Calculated properties

We ran PBEsol+DMFT on Mn substituting for Ru in SrRu2O6 (space group P-31m) (1 in 6) and found that its largest long-lived d-shell local moment in the paramagnetic state is 2.836 μB and its max. d-shell μ_inst is 3.071 μB.
When the neutral Sn vacancy (VSn) in Co₃BSn (space group Pm3̄m) (35-atom supercell) is calculated with PBEsol+DMFT, the largest long-lived d-shell local moment in the paramagnetic state is 0.354 μB and the max. d-shell μ_inst is 1.433 μB.
We ran PBEsol+DMFT on Sc incorporated on the Y sublattice (ScY) in Ir₄MnY₂Si₃ (space group P4̄m2) (1 out of 8) (remark: not the ground state) and found that its largest long-lived d-shell local moment in the paramagnetic state is 3.172 μB and its max. d-shell μ_inst is 3.424 μB.
When the (101̄0) surface of AlCo₄W (space group P3̄m1) (12.0 Å thick layer) is calculated with PBEsol+DMFT, the largest long-lived d-shell local moment in the paramagnetic state is 0.753 μB, the max. d-shell μ_inst is 1.602 μB and the QP mass enhancement is 1.754.
We ran PBEsol+DMFT on the (100) surface of NiCo₂Fe₂ (space group I4mm) (6.1 Å thick layer) and found that its largest long-lived d-shell local moment in the paramagnetic state is 2.523 μB and its max. d-shell μ_inst is 2.750 μB.
When D03 GaFe₃ (space group Fm3̄m) is calculated with PBEsol+DMFT, the largest long-lived d-shell local moment in the paramagnetic state is 2.264 μB and the max. d-shell μ_inst is 2.568 μB.
When ZrW2Mo3N6 (space group P312) is calculated with PBEsol+DMFT, the largest long-lived d-shell local moment in the paramagnetic state is 0.127 μB, the max. d-shell μ_inst is 1.661 μB and the QP mass enhancement is 1.069.
We ran PBEsol+DMFT on the (100) surface of Ni₆Fe₅Mn (space group C2/m) (6.1 Å thick layer) and found that its largest long-lived d-shell local moment in the paramagnetic state is 3.041 μB and its max. d-shell μ_inst is 3.331 μB.
We ran PBEsol+DMFT on Co2B (space group I4/mcm) and found that its largest long-lived d-shell local moment in the paramagnetic state is 0.425 μB and its max. d-shell μ_inst is 1.482 μB.
We ran PBEsol+DMFT on alpha-technetium(III) chloride and found that its largest long-lived d-shell local moment in the paramagnetic state is 0.012 μB and its max. d-shell μ_inst is 1.744 μB.
We ran PBEsol+DMFT on the (100) surface of LaPtRhGe2 (space group P4/nmm) (4.3 Å film) and found that its largest long-lived d-shell local moment in the paramagnetic state is 0.026 μB, its max. d-shell μ_inst is 1.173 μB and its QP mass enhancement is 1.022.
When Fe substituting for Al (11-fold site) in Cu2Al3 (space group P-3m1) (1 in 18) is calculated with PBEsol+DMFT, the largest long-lived d-shell local moment in the paramagnetic state is 1.658 μB and the max. d-shell μ_inst is 2.154 μB.